Calculated properties

HSE03 gives W$_{2}$SeTe$_{3}$ (No. 156) a calculated energy band gap of 0.7 eV.

r²SCAN gives Ag2Cu2Al (Immm) (+2.4% biaxial strain in the (100) plane, other dimensions held) a calculated energy band gap of 0.0 eV.